Simulation summary

Al6As5Sb (P-4m2) by DFT (LDA) (remark: doubtful) → electron band mass 0.28 m_0
Ca2LaTaO6 (P2_1/c) by DFT-PBEsol → electron band mass 1.18 m_0
Cd2GeSiAs2P2 (C2) by DFT-PBEsol → electron band mass 0.07 m_0
YNbS4 (P2/c) by vdW-DF2 → electron band mass 1.20 m_0
YScAl2N4 (C2/m) by mBJ (remark: doubtful) → electron band mass 0.44 m_0
K3LuNb2O8 (P-3m1) by DFT (LDA) → electron band mass 1.00 m_0
TaNb3N4O4 (Cm) by DFT-PBEsol (remark: doubtful) → electron band mass 0.88 m_0
Sb2S2Te (R-3m) by r2SCAN+D4 → electron band mass 0.16 m_0